{"compound": "LaBi", "space_group": "Fm-3m", "system": "(110) surface", "method": "r²SCAN", "remark": "on (110), next to Bi and La", "barrier to splitting gaseous H2 in r2SCAN [eV]": 0.841, "barrier to splitting adsorbed H2 in r2SCAN [eV]": 1.02, "transition-state energy for splitting H2 in r2SCAN [eV]": 0.84, "energy of H2's fragments side by side in r2SCAN [eV]": 0.70}
{"compound": "UCo3", "space_group": "R-3m, #166", "system": "(01-15)-oriented surface", "method": "r²SCAN", "remark": "on the Co side of (01−15), with the saddle 0.34 eV below the gas", "barrier to splitting gaseous H2 in r2SCAN [eV]": 0}
{"compound": "Zn3TeS2", "space_group": "Cmc21, #36", "system": "(110)-oriented surface", "method": "r²SCAN", "remark": "on (110), next to S and Zn", "barrier to splitting gaseous H2 in r2SCAN [eV]": 1.205, "transition-state energy for splitting H2 in r2SCAN [eV]": 1.20, "energy of H2's fragments side by side in r2SCAN [eV]": 0.87}
{"compound": "Mg30CdZnO32", "space_group": "P4/mmm", "system": "(001) surface", "method": "r²SCAN", "remark": "on the Mg6CdZnO8 side of (001), nearest to Cd and O", "barrier to splitting gaseous H2 in r2SCAN [eV]": 0.715, "energy of H2's fragments side by side in r2SCAN [eV]": 0.29, "transition-state energy for splitting H2 in r2SCAN [eV]": 0.72}
{"compound": "MnTh4O4Se5", "space_group": "C2/m, #12", "system": "(001)-oriented surface", "method": "r²SCAN", "remark": "on (001), next to Se and Th", "barrier to splitting gaseous H2 in r2SCAN [eV]": 0.707, "barrier to splitting adsorbed H2 in r2SCAN [eV]": 0.93, "transition-state energy for splitting H2 in r2SCAN [eV]": 0.71, "energy of H2's fragments side by side in r2SCAN [eV]": -0.29}
{"compound": "K2(N3)Br", "space_group": "P4/mbm, #127", "system": "(102)-oriented surface", "method": "r²SCAN", "remark": "on (102), nearest to N", "barrier to splitting gaseous H2 in r2SCAN [eV]": 1.686, "barrier to splitting adsorbed H2 in r2SCAN [eV]": 1.76, "transition-state energy for splitting H2 in r2SCAN [eV]": 1.69}
{"compound": "zinc-blende BeTe", "system": "(110)-oriented surface", "method": "r²SCAN", "remark": "on (110), next to Be and Te", "barrier to splitting gaseous H2 in r2SCAN [eV]": 1.131, "energy of H2's fragments side by side in r2SCAN [eV]": 0.99, "transition-state energy for splitting H2 in r2SCAN [eV]": 1.13}
{"compound": "ordered Hg0.75Cd0.25S", "space_group": "I-42m, #121", "system": "(102)-oriented surface", "method": "r²SCAN", "remark": "on (102), next to Cd and S", "barrier to splitting gaseous H2 in r2SCAN [eV]": 0.947, "barrier to splitting adsorbed H2 in r2SCAN [eV]": 1.01, "transition-state energy for splitting H2 in r2SCAN [eV]": 0.95, "energy of H2's fragments side by side in r2SCAN [eV]": 0.61}
{"compound": "CsTl4Bi2", "space_group": "P42/mnm, #136", "system": "(100)-oriented surface", "method": "r²SCAN", "remark": "on (100), next to Bi, Cs and Tl", "barrier to splitting gaseous H2 in r2SCAN [eV]": 1.148, "transition-state energy for splitting H2 in r2SCAN [eV]": 1.15, "energy of H2's fragments side by side in r2SCAN [eV]": 1.04}
{"compound": "La3O3Se", "space_group": "R-3, #148", "system": "(11-23)-oriented surface", "method": "the study of a molecule's splitting in DFT (r2SCAN, on a path from the gas that only a learned potential relaxed)", "remark": "on (11−23)", "barrier to splitting gaseous H2 in r2SCAN [eV]": 0}
{"compound": "Zr2TlC MAX phase", "system": "(0001)-oriented surface", "method": "r²SCAN", "remark": "on the Zr side of (0001), nearest to Zr", "barrier to splitting gaseous H2 in r2SCAN [eV]": 0.12, "transition-state energy for splitting H2 in r2SCAN [eV]": 0.12}
{"compound": "Cs2Pd2Hg", "space_group": "R-3m", "system": "(0001) surface", "method": "r²SCAN", "remark": "on (0001), next to Cs and Pd", "barrier to splitting gaseous H2 in r2SCAN [eV]": 0.574, "energy of H2's fragments side by side in r2SCAN [eV]": 0.38, "transition-state energy for splitting H2 in r2SCAN [eV]": 0.57}
{"compound": "chalcopyrite ZnSiAs2", "system": "(110)-oriented surface", "method": "r²SCAN", "remark": "on (110), nearest to As and Si", "barrier to splitting gaseous H2 in r2SCAN [eV]": 0.829, "transition-state energy for splitting H2 in r2SCAN [eV]": 0.83}
{"compound": "Mg2In", "space_group": "P-62m, #189", "system": "(11-21)-oriented surface", "method": "r²SCAN", "remark": "on the MgIn side of (11−21), next to Mg", "barrier to splitting gaseous H2 in r2SCAN [eV]": 0.607, "energy of H2's fragments side by side in r2SCAN [eV]": -0.46, "transition-state energy for splitting H2 in r2SCAN [eV]": 0.61}
{"compound": "Zr3GeN", "space_group": "Cmcm", "system": "(130) surface", "method": "r²SCAN", "remark": "on (130), with the saddle 0.33 eV below the gas", "barrier to splitting gaseous H2 in r2SCAN [eV]": 0}
{"compound": "ordered Mg0.75Zn0.25Se", "space_group": "Pmn21, #31", "system": "(010)-oriented surface", "method": "r²SCAN", "remark": "on (010), next to Mg and Se", "barrier to splitting gaseous H2 in r2SCAN [eV]": 1.154, "barrier to splitting adsorbed H2 in r2SCAN [eV]": 1.30, "transition-state energy for splitting H2 in r2SCAN [eV]": 1.15, "energy of H2's fragments side by side in r2SCAN [eV]": 1.13}
{"compound": "Y8Rh5C12", "space_group": "C2/m, #12", "system": "(201)-oriented surface", "method": "r²SCAN", "remark": "on the Y side of (201), with the saddle 0.21 eV below the gas", "barrier to splitting gaseous H2 in r2SCAN [eV]": 0}
{"compound": "Pd2CuH2", "space_group": "I4/mmm, #139", "system": "(001)-oriented surface", "method": "r²SCAN", "remark": "on (001), nearest to Pd", "barrier to splitting gaseous H2 in r2SCAN [eV]": 0.18, "barrier to splitting adsorbed H2 in r2SCAN [eV]": 0.27, "transition-state energy for splitting H2 in r2SCAN [eV]": 0.18, "energy of H2's fragments side by side in r2SCAN [eV]": -0.10}
{"compound": "Ti3InN", "space_group": "Pm-3m", "system": "(100) surface", "method": "r²SCAN", "remark": "on the Ti2N side of (100), with the saddle 0.11 eV below the gas", "barrier to splitting gaseous H2 in r2SCAN [eV]": 0}
{"compound": "CuMg5O6", "space_group": "C2/m, #12", "system": "(131)-oriented surface", "method": "r²SCAN", "remark": "on (131), next to Cu and O", "barrier to splitting gaseous H2 in r2SCAN [eV]": 0.618, "barrier to splitting adsorbed H2 in r2SCAN [eV]": 0.68, "transition-state energy for splitting H2 in r2SCAN [eV]": 0.62, "energy of H2's fragments side by side in r2SCAN [eV]": 0.24}
{"compound": "Cu2SnSeS2", "space_group": "Cmc21, #36", "system": "(100)-oriented surface", "method": "r²SCAN", "remark": "on (100), next to S", "barrier to splitting gaseous H2 in r2SCAN [eV]": 1.85, "energy of H2's fragments side by side in r2SCAN [eV]": 0.47, "transition-state energy for splitting H2 in r2SCAN [eV]": 1.85}
{"compound": "Ag2SnTe2S", "space_group": "Cmc21, #36", "system": "(100)-oriented surface", "method": "r²SCAN", "remark": "on (100), next to S and Sn", "barrier to splitting gaseous H2 in r2SCAN [eV]": 1.349, "energy of H2's fragments side by side in r2SCAN [eV]": 0.88, "transition-state energy for splitting H2 in r2SCAN [eV]": 1.35}
{"compound": "AgAl3As2Te2", "space_group": "P-4m2, #115", "system": "(001)-oriented surface", "method": "r²SCAN", "remark": "on (001), nearest to Ag", "barrier to splitting gaseous H2 in r2SCAN [eV]": 1.736, "transition-state energy for splitting H2 in r2SCAN [eV]": 1.74}
{"compound": "PuNiC2", "space_group": "Amm2, #38", "system": "(111)-oriented surface", "method": "the study of a molecule's splitting in DFT (r2SCAN, on a path from the gas that only a learned potential relaxed)", "remark": "on the PuNi side of (111)", "barrier to splitting gaseous H2 in r2SCAN [eV]": 0}